Computed values

Calculations on a shorted FeCAP made of (001)-oriented Pca21 Hf0.5Zr0.5O2 and (111)-oriented, titanium-terminated TiN electrodes (8 cation planes thick, ordered alloy, rock-salt TiN strained to fit the film, abrupt single-domain model, polarization counted from cubic fluorite, with 1/6 O added for each outermost cation at its top interface, polarized away from the top interface) with r²SCAN+rVV10 (remark: the same calculation in HSE06 missed its lab check; the film became distorted at an interface) yield an electron barrier (interface that the polarization points toward) of 0.39 eV.